First-principles data

1. hexagonal Ru (P6<sub>3</sub>/mmc), F<sub>i</sub> center, most stable site, F next to 4 Ru: DFT-r2SCAN q<sub>Bader</sub>(F) -0.69 e, fluorine atomic volume V from Bader partitioning 6.7 Å^3
2. OH-terminated amorphous Al<sub>2</sub>O<sub>3</sub> (7.2 OH nm⁻²), F atom (bonded to Mo, and to Al of the surface) of intact adsorbed MoF6, coverage 0.90 per nm²: r2SCAN on r2SCAN+rVV10 geometries (remark: one small patch, and a learned potential made the glass; the surface is metastable, as it has a lower form; includes a rearrangement of the slab; at best metastable, as a reacted form is lower; a bond of the surface opens) F Bader charge (ground state) -0.76 e, final-state Bader charge of F, including the core-hole charge -0.03 e, increase in the adsorbate's Bader electron population with the core hole (an overestimate of the charge transfer) 0.15
3. bixbyite In<sub>2</sub>O<sub>3</sub>, C<sub>O</sub>-F<sub>O</sub> associate, charge -1, atom: F with 4 In at 2.20 to 2.66 Å and 2 O at 2.62 to 2.73 Å, part of the defect: DFT-r2SCAN net Bader charge on F in the ground state -0.82 e
4. bare NiSi(010), in the setting Pnma, whose b is the shortest axis, F atom (bonded to Si of the surface) of reacted SiF4 (split into F3Si (on Si) and F (on Si)), coverage 0.89 per nm²: r2SCAN on r2SCAN+rVV10 geometries (remark: the thin slab distorts; the surface is metastable, as it has a lower form; other products may be lower) F Bader charge (ground state) -0.87 e, final-state Bader charge of F, including the core-hole charge -0.09 e, increase in the adsorbate's Bader electron population with the core hole (an overestimate of the charge transfer) 0.35